According to r2SCAN meta-GGA, Sr7LaMnNb15O48 (space group P1, #1) has a formation energy of -3.1 eV/atom.